Compound  Space group  System  Functional  Remark  Result
trigonal AlGaCu₂O₄  #164  -  HSE06  -  calculated lowest direct bandgap 3.924 eV
MgGaAlS3Se  Cm  -  PBEsol  -  volume 22.4 Å3/atom
monoclinic C₄Br₂F₆Te  #15  -  r2SCAN+D3(BJ)  doubtful  electron band mass 3.48 m_e
triclinic C₈H₇BrS₂  #2  -  r2SCAN+D3(BJ)  -  electron band mass 2.84 m_e
SnGe2Si13  P-42m  -  SG4  -  C44 66.58 GPa; Voigt-Reuss-Hill Poisson ratio ν_VRH 0.242; Vickers hardness predicted by an empirical model 8.325 GPa; longitudinal wave speed cL in a polycrystal 7.198 km/s; polycrystalline shear wave velocity 4.201 km/s; Debye characteristic temperature from elastic data 503.6 K
Hf2SnS5Se  P3m1  -  r2SCAN+D3(BJ)  -  volume 22.9 Å3/atom
rhombohedral BiMg₂SbO₆  #148  -  B3PW91  -  calculated electronic band gap 4.41 eV
BaLaAlO4  Imma  -  vdW-DF-C09  -  electron band mass 0.57 m_e
monoclinic SeTe  #12  under biaxial strain of +2% in the (001) plane, other dimensions fixed  rev-vdW-DF2  -  density of states N(E) averaged over approximately EF ± 0.2 eV 0.362 states/eV per atom; avg. Fermi velocity vF 7.203 10⁵ m/s; strain energy 6.576 meV atom⁻¹; average in-plane normal stress (+ tensile, − compressive) 1.701 GPa
C8H4N2  P21/c  at 4.5 GPa  evGW@r2SCAN  -  calculated electronic band gap 5.38 eV
orthorhombic Ni₃Co₃PtMn  #38  -  PET-OMat-S (machine-learned potential)  -  formation energy -0.04 eV/atom
monoclinic PbH₄O₂Br₂  #12  -  DD-RSH-CAM  -  calculated lowest direct bandgap 6.111 eV
trigonal In₄NPAs₂  #156  at a pressure of 2 GPa  r2SCAN  -  volume 23.7 Å3/atom
triclinic AgNaI₆  #2  -0.75% (001) biaxial strain  PBEsol  doubtful  hole eff. mass (directional harmonic avg.) 0.253 m_e
monoclinic VZr₅C₆  #12  -  PET-OMat-S (machine-learned potential)  -  volume 12.4 Å3/atom
orthorhombic W₃Zr₂Nb₃  #71  -  HSE06  -  volume 18.1 Å3/atom
monoclinic Ni₃ZrGe₂Si₂  #6  -  LDA  -  density of states N(E) averaged over approximately EF ± 0.2 eV 0.394 states/eV per atom
triclinic GaIn₂Zn₂Ge  #2  ordered P1̄ structure with 67% unlike-atom pairs  HSE06  -  density of states N(E) averaged over approximately EF ± 0.4 eV 0.310 states/eV per atom
triclinic C₁₂H₃₆Cl₁₂O₆S₆Tc₃  #2  -  PBEsol+SOC  -  magnetization M 0.12 μB per atom
Cr3GaC2  P63/mmc  -0.5% uniaxial strain along [11-20]  r2SCAN  -  density of states N(E) averaged over approximately EF ± 0.4 eV 0.635 states/eV per atom; near-EF spin polarization 45.81 %; maximum spin magnetic moment on a single atom 1.920 Bohr magnetons
triclinic C₁₄H₃₀Cl₂N₄O₈  #1  at a pressure of 1 GPa  rVV10  without LO-TO splitting  highest-frequency Γ mode without LO–TO splitting 3362 cm-1
Mg2SnSiN4  I-4  -  PBEsol  -  relative energy vs. I4̄2m ordering -25.52 meV atom⁻¹
Mo2GaC MAX phase  P63/mmc  -  r2SCAN  -  volume 13.3 Å3/atom
orthorhombic InAg₂AsS₄  #40  -  mBEEF  doubtful: it includes the strain energy of another functional's geometry  relative energy vs. I4̄ ordering -35.78 meV atom⁻¹
trigonal Pt₂Zr₂Se₇Te  #156  -  HSE06  -  calculated electronic band gap 0.00 eV
orthorhombic Sn₂GeSi₅  #44  -  HISS  -  calculated lowest direct bandgap 0.784 eV
monoclinic Bi₂CuS₄  #12  -  HSE06  -  density of states N(E) averaged over approximately EF ± 0.4 eV 0.357 states/eV per atom
cubic PbCaRb₂Br₆  #225  using the Cs₂CaPbBr₆ cell parameters  r2SCAN  -  hole eff. mass (directional harmonic avg.) 1.176 m_e
orthorhombic MoW₅Nb  #42  +2% (010) biaxial strain  HSE06  -  density of states N(E) averaged over approximately EF ± 0.2 eV 0.342 states/eV per atom
C40 MoSi₂  -  +0.8% (101̄0) biaxial strain  M06-SX  -  calculated electronic band gap 0.76 eV
HfTi2P4  Immm  -  MACE-MPA-0 (machine-learned potential)  -  G_Hill 49.42 GPa; polycrystalline Young's modulus (Hill) 132.4 GPa; Voigt-Reuss-Hill Poisson ratio ν_VRH 0.340; longitudinal wave speed cL in a polycrystal 5.769 km/s; polycrystalline shear wave velocity 2.841 km/s; Debye characteristic temperature from elastic data 381.5 K
Nb3Mo2Ru5  P4/mmm  -  r2SCAN  -  lattice parameter a 2.933 angstrom; cell parameter along the c axis 17.85 angstrom; calculated density 10.55 g cm⁻³; nearest-neighbor distance averaged over all atoms 2.697 angstrom